Crystal	Space group	Case	Method	Result
orthorhombic cesium tungsten selenide Cs2WSe4	Pnma	-	r2SCAN+rVV10	net magnetic moment μ 0.00 Bohr magnetons per atom
monoclinic Fe3Ga4 intermetallic	C2/m	(110) surface plane	r²SCAN	surface energy γ 1.52 J/m²